First-principles data

* θ-phase TaN(0001) with one monolayer of NH occupying the lattice sites of the next N layer, reaction N-H* + SiMe3(NMe2) → N-SiMe3* + HNMe2 (first ligand exchange), 0.89 nm² surface cell: r2SCAN+rVV10 (remark: its electronic state is in doubt) product-state bond length of the newly formed Si–N bond 1.73 Å